Calculated properties

Q: What does r²SCAN give for an O atom (bonded to 2 In, 1 Ga and 1 Zn; 3.42 Å from the defect) at an O vacancy (charge 0; the missing O was bonded to 3 In; nearest metals In at 1.6 Å, In at 2.0 Å, In at 2.2 Å, Ga at 3.0 Å and Zn at 3.2 Å) in non-crystalline In–Ga–Zn oxide with [In]:[Ga]:[Zn] = 4:2:3 (remark: not checked against measurements; a learned potential made the glass; with the core hole its sign may differ)?
A: The initial-state contribution to the O 1s binding energy shift from the average over O atoms in the defect-free film is 0.06 eV and the initial-state chemical shift of the O 1s XPS binding energy from the same atom's defect-free value is 0.17 eV.

Q: What does r2SCAN+rVV10 give for a slab model of the monoclinic Hf0.5Zr0.5O2 (001) surface (P21/c, free-standing, 6 cation layers) (alternating Hf/Zr atomic layers, clean surfaces) (remark: not checked against measurements)?
A: The mean bond distance from O to its 2 nearest-neighbor cations at the surface where the vacuum level is lower is 2.03 angstrom, the mean net Bader charge of O with 2 nearest-neighbor cations at the face with the lower E_vac is -1.27 e, the mean bond distance from O to its 3 nearest-neighbor cations at the surface where the vacuum level is lower is 2.05 angstrom, the mean net Bader charge of O with 3 nearest-neighbor cations at the face with the lower E_vac is -1.28 e, the mean bond distance from O to its 4 nearest-neighbor cations at the surface where the vacuum level is lower is 2.25 angstrom and the mean net Bader charge of O with 4 nearest-neighbor cations at the face with the lower E_vac is -1.37 e.

Q: What does r2SCAN ΔSCF on r2SCAN+rVV10 geometries give for an O atom (bonded to H and C, and to Ru of the surface) of intact adsorbed EtOH on bare Ru(0001) (coverage 0.99 per nm²)?
A: The O 1s BE (vs. E_F, one-point calibration to experiment) is 532.88 eV.

Q: What does scalar-relativistic r2SCAN give for an isolated neutral Mn–Bi atom pair (lowest electronic state found, interaction energy divided by the bare nuclear Coulomb repulsion) (remark: not checked against measurements)?
A: The screening function χ at an internuclear separation of 0.8 Å is 0.0130 and the screening function χ at an internuclear separation of 0.9 Å is 0.00919.

Task: estimate the HSE06 at r2SCAN's lattice result for C on Si's site next to O on N's site in beta-Si3N4 [P63/m] (charge -1, C1 symmetry, local vibrational mode: the highest of 2, mainly a stretch of N-C, in a phonon gap) (remark: its lab check passed, but had no case like this).
Answer: harmonic frequency ω 848 cm^-1

Task: estimate the r2SCAN+rVV10//rev-vdW-DF2 result for the reaction Al(CH3)3* + MoO2Br2* → Al(CH3)3Br* + MoO2Br* on Mo(110) (remark: this method puts whole depositions too far uphill; an adsorbate has partly split; a pose with a barely broken bond is lower).
Answer: reaction energy with each species adsorbed separately 1.16 eV

Q: What does ωB97M-V/SMD//B3LYP-D4 give for the aqueous cleavage of the Si-C bond of Si(OH)3-CH2CH2SiH3 (a cluster model of SiC or SiCO) by HF2⁻ (3 further explicit waters, etchant at 1 mol/L, direct path with no adduct) (remark: this method missed its lab check)?
A: The in vacuo electronic energy contribution to the free energy of activation at 25 °C is 53.5 kJ mol⁻¹, the ΔΔG‡_solv (continuum model, 25 °C) is 41.0 kJ mol⁻¹, the zero-point energy contribution to the Gibbs free energy of activation at 25 °C is 7.3 kJ mol⁻¹, the thermal enthalpy part of the Gibbs energy barrier at 25 °C is -1.1 kJ mol⁻¹ and the −TΔ‡S (25 °C) is 57.1 kJ mol⁻¹.

Task: estimate the PBEsol result for an unsupported 1.2-nm-thick nanosheet with (111) faces, made of cubic cobalt (Co) [#225] (6-layer slab) (remark: not checked against measurements).
Answer: excess energy with respect to bulk at 0 K 0.263 eV/atom and (E − E_bulk)/A at 0 K (A the nominal surface area) 2.44 J m⁻²